Calculated properties

monoclinic Sr₂Mn₃O₈ (strontium manganese oxide) (No. 12) by r²SCAN+U => net magnetic moment 0.0 μB/atom
Gd6IrO12 (R-3) by r2SCAN meta-GGA => net magnetic moment 0.0 μB/atom
triclinic FeVO₄·H₂O (No. 2) by r²SCAN+U => net magnetic moment 0.0 μB/atom
orthorhombic Ga₂VO₄ (gallium vanadium oxide) (No. 74) by r²SCAN+U => net magnetic moment 0.0 μB/atom
monoclinic La₄FeOS₆ (No. 8) by r2SCAN meta-GGA => net magnetic moment 0.0 μB/atom
orthorhombic Cs₂MnV₂O₆Br₂ (No. 35) by r²SCAN+U => net magnetic moment 0.0 μB/atom
monoclinic V₄O₉ (vanadium oxide) (No. 12) by r²SCAN+U => net magnetic moment 0.2 μB/atom
SrNi2Fe(PO4)3 (Imma) by r²SCAN+U => net magnetic moment 0.0 μB/atom